Simulation summary

* MgPd9Cu2 in P4/mmm, neutral Pd vacancy (site 4 of 4), 48-atom cell, from the pure elements: DFT-r2SCAN defect formation energy 1.33 eV
* ordered InP₀.₆₂₅Sb₀.₃₇₅ in Pm, neutral Sb-on-In antisite (Sb_In) (site 6 of 8), 32-atom supercell, elemental reference states: DFT (LDA) (remark: doubtful: it includes the strain energy of another functional's geometry) defect formation energy 1.51 eV
* SnGe11 in C222, neutral Ge vacancy (site 5 of 5), 24-atom cell, Sn-rich: DFT (LDA) defect formation energy 2.43 eV
* ordered In₂S₁.₅Se₁.₅ in Cm, neutral In-site vacancy (V_In) (site 3 of 4), 30-atom supercell, elemental reference states: DFT (LDA) (remark: doubtful: it includes the strain energy of another functional's geometry) defect formation energy 4.07 eV